DFT results

crystal & symmetry & system & method & Cr–O distance (7th nearest O atom) [Å] & bond-stretching force constant k between Cr and its 7th closest O atom [eV/Å²] \\
\hline
monoclinic HfO2 & P21/c & Cr on Hf's site, charge -1, 3 unpaired electrons & HSE & 2.72 & -1.4 \\